Simulation summary

crystal, system, theory, remark, isotropic ¹⁷⁷Hf hyperfine coupling a [MHz], axial ¹⁷⁷Hf hyperfine coupling b (A∥ = a + 2b) [MHz]
m-HfO2, "complex formed by O-site F and Hf-site La, charge -1, spin 1/2, on the O site with 3 Hf at a mean 2.08 Å, about C1 symmetry, nucleus: Hf with 7 O at 2.07 to 2.25 Å, 3.17 Å from the atom with the most spin", PBEsol on HSE06 geometries, "hardly checked against measurements for such a metal; this charge is never the stable one; the orbital term is left out, and may be large; the isotropic part lacks core polarization", -10.9, 5.93